compound & space group & case & theory & remark & result \\
\hline
β-Si3N4(0001) with 6.0 NH2 and 6.0 NH per nm² & - & band of the rock of NH2 bonded to Si (the highest in wavenumber of 3 such; one mode per cell) at the reacting site before the step N-H* + N-Hf(NH2)3* → (N)2Hf(NH2)2* + NH3 (earlier: HfCl4 binds at N-H and loses Cl as HCl, then NH3 replaces the grafted group's Cl with NH2, releasing HCl (three times)), 1.5 nm² cell & DFT (PBEsol) & not checked against measurements; rough, from few k-points & infrared intensity (per cell, summed over both in-plane directions) 120 km/mol \\
aluminum nitride (AlN) & - & calcium substitutional on aluminum next to a titanium substitutional on aluminum (Ca$_{Al}$–Ti$_{Al}$), charge +1, spin 1/2, about C1 symmetry, nucleus: Ti with 4 N at 1.85 to 1.93 Å, part of the defect, 4.76 Å from the atom with the most spin & r²SCAN on HSE06 geometries & transition-metal guests' couplings missed their lab check; in a test radical the isotropic part was over 25% off the all-electron value & isotropic ⁴⁷Ti hyperfine coupling a -0.03 MHz; axial ⁴⁷Ti hyperfine coupling b (A∥ = a + 2b) -0.04 MHz \\
gaseous GeH2(AsH3) & - & name: (arsine)dihydridogermanium & binary-encounter-Bethe (BEB) theory on G0W0 levels//ωB97X-D3(BJ) & not checked against measurements & electron-impact ionization rate coefficient (Maxwellian electrons, kT = 2 eV) 7.8e-16 m³/s; electron-impact ionization rate coefficient (Maxwellian electrons, kT = 3 eV) 4.8e-15 m³/s; electron-impact ionization rate coefficient (Maxwellian electrons, kT = 5 eV) 2.4e-14 m³/s; electron-impact ionization rate coefficient (Maxwellian electrons, kT = 10 eV) 1e-13 m³/s \\
clean Cu(100) & - & ordered monolayer of the phosphonic acid C6H2F5O3P (R-PO(OH)2 → RPO3H* + ½ H2, R = pentafluorophenyl), Γ = 3.94 molecules nm⁻², 2/cell & BEEF-vdW on rev-vdW-DF2 geometries & not checked against measurements & reaction energy per molecule (from the uncoated surface and the gas, negative if favourable) -1.63 eV; work function of the uncoated surface 4.77 eV \\
lone Ti adatom on bare wurtzite ZnO(10$\bar{1}$0) & - & - & r²SCAN+rVV10 & the adatom is metastable, as it's lower once it enters or rearranges the surface; may depend on the cell and k-mesh & distance to the nearest O atom (at its lowest site) 1.77 Å; height above the clean surface's outermost atom (at its lowest site) 1.25 Å; Bader charge (at its lowest site) 1.36 e; magnitude of its Hirshfeld spin moment (at its lowest site) 1.09 μB \\
SiHCl3 adsorbed on hydroxylated β-Ga2O3(010), with 5.8 terminal OH and 5.8 bridging OH per nm² & - & coverage 0.73 per nm², intact & HSE06-D3//r²SCAN+rVV10 & not checked against measurements; at best metastable, as a reacted form is lower in r2SCAN+rVV10; a bond of the surface opens & adsorption energy (negative if bound) -1.59 eV \\
MoP & P-6m2 & WC-type structure, in shear on (0001) along [2-1-10], other stresses relaxed & r2SCAN meta-GGA & - & strain normal to the plane (at 21% shear strain) 2.2 % \\
Ru-Ti compound RuTi & Pm$\bar{3}$m, No. 221 & vacancy-assisted osmium migration, substitutional on the Ru site, paired with V_Ru & r2SCAN meta-GGA & this method missed its lab check & activation energy of diffusion at a fixed vacancy concentration 5.19 eV \\